Computed values

When Ca3MgTe4 (R-3m) is calculated with r2SCAN, the total magnetic moment per atom is 0.00 Bohr magnetons per atom.